Sn at the Si position in sinoite (disilicon dinitride oxide) (ground-state structure at each charge state q) was studied in DFT-HSE06 (remark: a doubtful state; not checked against measurements), where its (0/2-) thermodynamic transition level above the valence band edge equals 4.76 eV, its dε(0/-2)/dP, referenced to the VBM equals 18 meV/GPa and its linear pressure coefficient of E_CBM − ε(0/-2) equals 40 meV/GPa.
Within G0W0 from r2SCAN + r2SCAN relaxation energies, a C interstitial defect in baddeleyite-type hafnia (remark: a lower state may be missing; an unsure finite-size correction; the host's gap may be too narrow; not converged with the cell's size; not checked against measurements) is found to have a (4+/2+) thermodynamic transition level above the valence band edge of 2.04 eV.